Task: estimate the PET-OMat-S+D3(BJ) (machine-learned potential) result for neutral Te on the Se site (TeSe) (site 1 of 3) in ordered MoS₀.₇₅Se₀.₇₅Te₀.₅ [P3m1, no. 156] (36-atom supercell, elemental reference states).
Answer: defect formation energy 0.7 eV

Task: estimate the PBEsol result for a (112̄0) slab of RbAsF₆ [R3̄, no. 148] (d_slab = 7.6 Å).
Answer: electron affinity 4.1 eV